First-principles data

MoTa2Si2 (space group P4/mbm); r2SCAN+SOC; volume: 15.2 Å³/atom
HfRu3Si4 (space group Pm); PET-OMat-S (machine-learned potential); volume: 15.2 Å³/atom
C3H5AuFN (space group P2_1/m); HSE06+BSE; binding energy of the lowest direct exciton: 1.762 eV; energy of the lowest bright exciton: 3.354 eV; refractive index at 589 nm with excitons: 1.874
NiAs-type ScTe (space group P63/mmc); DFT (LDA); density of states within about 0.2 eV of the Fermi level: 0.883 states/eV per atom
Ga3Co2V3 (space group P-62m); DFT (PBEsol); density of states within about 0.2 eV of the Fermi level: 0.824 states/eV per atom
AlCuCoRu (space group P4mm), under +4.5% shear between [001] and [110]; hybrid DFT (HSE06) (remark: doubtful: the run may have ended in a false, metastable or unconverged electronic or spin state); net magnetic moment: 0.63 μB/atom
NiCoPt10 (space group P2/m); PET-OMat-S (machine-learned potential) (remark: not the ground state); formation energy: 0.02 eV/atom
Ni3Ti (space group P2_1/m); OFR2 (remark: doubtful: it includes the strain energy of another functional's geometry); energy relative to the I4/mmm structure: 0.85 meV/atom
Pb7SSe5Te (space group R3m); PET-OMAD-S (machine-learned potential); lowest optical phonon at the zone centre (negative if imaginary): 23.64 cm⁻¹
Ru2Co (space group Cmcm), in the unit cell of CoNi2; DFT (PBEsol); bulk modulus: 660 GPa
ZrSiC2 (space group R3m); r2SCAN+rVV10; lowest optical phonon at the zone centre (negative if imaginary): -91.99 cm⁻¹
H3PSe4 (space group Cm); HSE06+D3 (remark: doubtful); hole mass (harmonic mean over directions): 1.391 m_e